DFT results

Compound & Space group & Functional & Remark & Result \\
\hline
tetragonal BiSr$_4$P$_2$ & I$\bar{4}$2d, tetragonal & HSE06 & - & electronic density of states near the Fermi level (within about 0.4 eV) 0.628 states/eV per atom; VRH shear modulus G 10.91 GPa; VRH Young's modulus 29.51 GPa; C$_{11}$ 60.81 GPa; C$_{12}$ 23.39 GPa; C$_{13}$ 12.81 GPa \\
monoclinic SnPb$_4$Se$_2$Te$_3$ & Cm, monoclinic & PBEsol & doubtful: the gap is so narrow that the bands may be inverted & electron effective mass 0.11 mₑ \\